Computed values

Compound	Space group	Theory	Remark	ΔEf [eV atom⁻¹]
SrCaGe	F-43m, #216	OFR2	-	-0.61
YTaAl4	F-43m, #216	r2SCAN	-	-0.36
BaFeTeO6	P312, #149	r²SCAN+rVV10	-	-1.83
SrAuZn2Sn	Imm2, #44	LDA	-	-0.46
ordered Mg0.25Zn0.75F2	Immm, #71	r2SCAN	-	-2.90
LiYCu4	F-43m, #216	HSE06	-	-0.17
Rh5Zn	P4/mmm, #123	mBEEF	-	-0.09
Yb3LuCo8	P-4m2, #115	MACE-MPA-0 (machine-learned potential)	-	-0.14
NaPtPO4	I4/mcm	r²SCAN+D3(BJ)-ATM	-	-1.73
SnSi3	Imm2	HSE06	-	0.15
Zr8In	I4/mmm, #139	PBEsol	-	-0.11
Mg2RuZn	Imm2, #44	PBEsol	-	-0.02
BaBi2O6	P-31m, #162	PBEsol+D3(BJ)	-	-1.38
BaNiCuSi	P-6m2, #187	SCAN+rVV10	doubtful: it includes the strain energy of another functional's geometry	-0.35
LaIrPt	Imma, #74	PBEsol	-	-0.87
AgCd2InSe4	I-42m, #121	PBEsol	-	-0.47